When a ReAcMgO6(11-20) slab (P312) (7.9 Å thick film) is calculated with HSE06, the calculated lowest direct band-gap energy E_dir is 2.243 eV.

When Ru3Co3Ge2Si (P-62m) is calculated with HSE06 (remark: doubtful: it relaxed to a cell whose proportions differ from the given one's by over 8%), the density of states N(E) averaged over approximately E_F ± 0.4 eV is 0.324 states/eV per atom, the spin polarisation in the vicinity of the Fermi level is -8.91 %, the largest atomic spin magnetic moment is 2.171 μB and the energy relative to the composition-weighted average of Ru6Ge2Si and Co6Ge2Si in their P-62m forms is -235.2 meV/atom.

When Bi4Mn4CaBa (Pm) is calculated with SevenNet-l3i5 (machine-learned potential) (remark: not the ground state; doubtful: it relaxed to a cell whose proportions differ from the given one's by over 8%), the Voigt–Reuss–Hill shear modulus is 11.08 GPa, the polycrystalline Young's modulus (Hill) is 29.11 GPa, the highest zone-center phonon frequency of the computed cell is 186.4 cm⁻¹, the energy relative to the composition-weighted average of CaMn2Bi2 and BaMn2Bi2 in their P21/m forms is 14.73 meV/atom, the Poisson's ratio (Voigt–Reuss–Hill average) is 0.313 and the polycrystalline longitudinal sound velocity is 2.339 km s⁻¹.

When an Au2Yb(110) slab (I4/mmm) (12.9 Å thick film) is calculated with r²SCAN (remark: doubtful), the nearest-neighbor distance averaged over all atoms is 2.979 angstrom and the min. internuclear distance is 2.947 angstrom.

We ran r²SCAN on the point defect Ge_Al in AlIn2ScN4 (R3m) (substituted fraction x = 1/4) and found that its length of lattice vector a is 3.182 angstrom, its lattice constant c is 31.16 angstrom, its mean distance between the dopant and its 6 nearest neighbours is 2.184 angstrom and its ΔV/V (per-atom volumes) is 1.474 %.

We ran r²SCAN on a BiPd3(100) slab (Pmma) (7.0 Å thick film) and found that its surface formation energy is 1.0 J/m2.

When a Co2P2O7(010) slab (P21/c) (4.8 Å thick film) is calculated with r²SCAN (remark: not the ground state), the ionisation energy is 6.4 eV.

When Hf substituting for Nb in TiNbAl2 (P4/mmm) (1 in 8) is calculated with r²SCAN, the density of states N(E) averaged over approximately E_F ± 0.4 eV is 0.582 states/eV per atom.

We ran HSE06 on an AlBa2LiS4(100) slab (P21/m) (13.7 Å thick film) and found that its CBM depth below vacuum is 3.0 eV.

We ran vdW-DF3-opt1 on a PtZr2Ge(010) slab (P21/m) (7.8 Å thick film) and found that its density of states N(E) averaged over approximately E_F ± 0.2 eV is 0.765 states/eV per atom.

We ran SevenNet-0 (machine-learned potential) on the point defect Bi_S (site 2 of 3) in CuLa3GeS7 (P63) (substituted fraction x = 1/14) and found that its ΔE_sub is 3.4 eV.

We ran rVV10 on a sheet of CuV2F12 (P-1) (1 layer) and found that its CBM depth below vacuum is 7.5 eV.

When the point defect Ga_Sn in SnTlCl3 (P-1) (substituted fraction x = 1/6) is calculated with HSE06 (remark: doubtful), the calculated largest energy gap near the Fermi level is 1.378 eV.

We ran MACE-MPA-0 (machine-learned potential) on Sn2SSe2Te (Imm2) and found that its mean atomic volume is 29 Å³/atom.

When a Nb5Ta2(110) slab (I4/mmm) (11.6 Å thick film) is calculated with PBEsol, the WF is 4.7 eV.

When the neutral point defect Fe_Mn (8-fold site) in Ni4FeMn5 (P4/m) (simulation box of 30 atoms) is calculated with r²SCAN+rVV10, the net magnetic moment of the simulation cell (spin only) is 73.45 μB and the largest atomic spin magnetic moment is 3.788 μB.

We ran HSE06+D3(BJ) on a two-dimensional structure of TiHf2Te6 (R-3) (layer number N = 1) (remark: doubtful: the k-mesh, or the interpolation on it, may be too coarse) and found that its density of states N(E) averaged over approximately E_F ± 0.2 eV is 0.222 states/eV per atom.

We ran HSE06 on the point defect Mo_Ti (11-fold site) in Ti2As (P31m) (substituted fraction x = 1/18) and found that its ΔE_sub is 1.5 eV.

We ran MS0 on InCuPt2 (I4/mmm) (remark: doubtful: it includes the strain energy of another functional's geometry) and found that its formation energy from the elements is -0.4 eV/atom.

When a neutral Sc-on-Ir antisite in ScIrBi (F-43m) (24-atom cell, from the pure elements) is calculated with r²SCAN, the formation enthalpy is 2.3 eV.

When K2RbBr3 (P1) is calculated with rev-vdW-DF2 (remark: doubtful: it includes the strain energy of another functional's geometry), the energy relative to the composition-weighted average of RbBr and KBr in their R3m forms is 4.164 meV/atom.

When the neutral point defect v_Hf in Zr2HfN (Immm) (36-site supercell, all Δμ = 0 relative to the elemental phases) is calculated with PBEsol, the formation enthalpy is 3.8 eV.

When the point defect Sb_Al in MoSi2-type AlAu2 (substituted fraction x = 1/9) is calculated with v2-sregTM, the density of states N(E) averaged over approximately E_F ± 0.4 eV is 0.273 states/eV per atom.

We ran HSE03 on Mo2Ta2SSe6I (Cm) (mid pair) (remark: doubtful: the average over energy may be far from the value at the Fermi level itself, and can even change the other way) and found that its density of states N(E) averaged over approximately E_F ± 0.4 eV is 0.302 states/eV per atom.